{"formula": "Sn2PbSi", "sg": "P-6m2", "case": "-2% uniaxial strain along [0001]", "xc": "PBEsol", "mean atomic volume [Å3/atom]": 32}